Calculated properties

| compound | space group | method | result |
|---|---|---|---|
| CaRh4Sn6 | I-42m | r2SCAN | number of 4d electrons per rhodium atom in filled states 8.5; DOS-weighted average of E − E$_{F}$ over occupied Rh 4d states -2.99 eV; number of 5s electrons per tin atom in filled states 1.4; DOS-weighted average of E − E$_{F}$ over occupied Sn 5s states -7.89 eV; number of 5p electrons per tin atom in filled states 2.6; DOS-weighted average of E − E$_{F}$ over occupied Sn 5p states -3.46 eV |
| tetragonal VFe$_{4}$Co | No. 123 | r2SCAN | average interband ε₂ between 800 and 2500 nm 42 |
| Rb3(AsF6)F | P4/mbm | r2SCAN | shortest As–F bond length 1.89 Å; shortest Rb–F bond length 2.77 Å |
| tetragonal La$_{2}$MgN$_{2}$I$_{2}$ | No. 139 | r2SCAN+rVV10 | valence-band hole effective mass within the ab plane 0.69 m_0 |
| monoclinic Ni$_{2}$Cu$_{8}$Au | No. 12 | r2SCAN | Cu–Cu nearest-neighbor distance 2.46 Å; shortest Ni–Cu bond length 2.46 Å; shortest Cu–Au bond length 2.61 Å |
| cubic La$_{6}$Mg$_{23}$Se | No. 225 | r2SCAN | avg. Bader vol. (La) 29.6 Å3; avg. Bader vol. (Mg) 25.0 Å3; avg. Bader vol. (Se) 32.1 Å3 |
| orthorhombic ZrNiRhCu | No. 47 | r2SCAN | Fermi-level density of states 0.22 per eV per atom |
| cubic Na$_{3}$TeF | No. 221 | HSE06 | calculated energy gap 3.19 eV |